DFT results

At the LAK ΔSCF on r2SCAN geometries level, an O atom (of a hydroxyl; neighbours In at 2.19 Å (which has 6 O), In at 2.19 Å (6 O), In at 2.42 Å (3 O); H at 0.983 Å; 0.98 Å from the defect) at interstitial H (charge -1; as a hydroxyl; nearest metals In at 2.6 Å, In at 2.7 Å, Ga at 2.8 Å, In at 2.8 Å and In at 3.0 Å) in a-InGaZnO4 model prepared by cooling at 270 K/ps (remark: a learned potential made the glass; metals trap two of the electrons, and in HSE06 such forms are almost never as stable as charge +1; includes a lasting rearrangement of the glass; without the cell's charged background, about 0.2 eV higher per unit of positive charge) shows a core-level O 1s binding-energy shift (relative to its element's mean in the defect-free film) of 1.94 eV.